Calculated properties

r²SCAN gives the HfGe$_{2}$/Ge(001) contact an interfacial energy of 0.98 J/m2.

r²SCAN predicts that TiB on diamond(111) has an interfacial energy of 2.82 J/m2.

r²SCAN predicts that ScIn3 on InGaP2(001) has an interfacial energy of 0.03 J/m2.

r²SCAN predicts that the RuB$_{2}$/AlAs(001) contact has an interfacial energy of 1.68 J/m2.

r²SCAN predicts that the V$_{3}$B$_{2}$/AlGaN$_{2}$(10$\bar{1}$0) contact has an interfacial energy of 2.23 J/m2.

r²SCAN gives Pt3In on InGaAs2(001) an interfacial energy of 0.49 J/m2.

r²SCAN predicts that the CaSi/Si(001) contact, with segregated Te has an interfacial energy of 0.47 J/m2.

r²SCAN gives Nb3Pb on GaN(000-1) an interfacial energy of 0.57 J/m2.

r²SCAN gives the Ti$_{2}$N/ZnS(110) contact an interfacial energy of 0.19 J/m2.

r²SCAN predicts that the ZrBi/Ge(111) contact has an interfacial energy of 0.25 J/m2.

r²SCAN predicts that Ir on ZnTe(110) has an interfacial energy of 1.45 J/m2.

r²SCAN gives LaB6 on Si(110) an interfacial energy of 1.46 J/m2.

r²SCAN predicts that the Na/AlSb(110) contact has an interfacial energy of -1.20 J/m2.

r²SCAN gives Ir on BP(110) an interfacial energy of 1.11 J/m2.

r²SCAN predicts that the Yb$_{3}$Ge$_{5}$/O-terminated diamond(111) contact has an interfacial energy of -4.92 J/m2.

r²SCAN predicts that the Rh/CdZnTe$_{2}$(110) contact has an interfacial energy of 0.83 J/m2.

r²SCAN gives the YSi/Si(111) contact an interfacial energy of 0.84 J/m2.

r²SCAN gives the TaSi$_{2}$/GaSb(001) contact an interfacial energy of 1.56 J/m2.

r²SCAN gives the WC/c-BN(110) contact an interfacial energy of 4.42 J/m2.

r²SCAN predicts that the NiGe/GaN(0001) contact has an interfacial energy of 1.71 J/m2.

r²SCAN gives Cu/Ta an interfacial energy of 0.609 J/m2 and a work of separation W$_{sep}$ of 3.529 J/m2.

r²SCAN predicts that the Cu/ZnS(001) contact has an interfacial energy of 1.05 J/m2.

r²SCAN predicts that the RhSb/Ge(110) contact has an interfacial energy of 0.47 J/m2.

r²SCAN gives the Zr$_{2}$Pd/O-terminated diamond(001) contact an interfacial energy of -5.88 J/m2.

r²SCAN gives Ni2Ga3 on diamond(001) an interfacial energy of 4.31 J/m2.

r²SCAN predicts that the ZrC/AlGaN$_{2}$(0001) contact has an interfacial energy of 0.97 J/m2.

r²SCAN gives the Zr$_{5}$Pb$_{3}$/3C-SiC(110) contact an interfacial energy of 1.39 J/m2.

r²SCAN predicts that the NiAs/InP(001) contact has an interfacial energy of 0.86 J/m2.

r²SCAN predicts that the RhGa/3C-SiC(001) contact has an interfacial energy of 0.41 J/m2.

r²SCAN predicts that the TiB/ZnTe(001) contact has an interfacial energy of 1.29 J/m2.

r²SCAN gives Rh2Si on Si(111), with segregated S an interfacial energy of 0.02 J/m2.

r²SCAN gives the Mg/c-BN(001) contact an interfacial energy of 2.84 J/m2.